Ba4Fe2Mn2O9 in P2, monoclinic / r2SCAN / magnetic moment per atom 0.00 μB per atom
Cr2S6ScV in R-3, rhombohedral / r2SCAN+rVV10 / magnetic moment per atom 0.80 μB per atom
CsLiCd5O6 in Cm / r2SCAN / magnetic moment per atom 0.00 μB per atom
FO5Ru3 in Pmn21, orthorhombic / PBE / magnetic moment per atom 0.00 μB per atom
InS3Sb in Pnma, orthorhombic / rev-vdW-DF2 / magnetic moment per atom 0.00 μB per atom
B4FeMg in Pbam, orthorhombic / r2SCAN / magnetic moment per atom 0.00 μB per atom
CsCl-type BrTl / r2SCAN+rVV10 / magnetic moment per atom 0.00 μB per atom
ReF6 in I4/m / r2SCAN (remark: the magnetic order is undecided) / magnetic moment per atom 0.14 μB per atom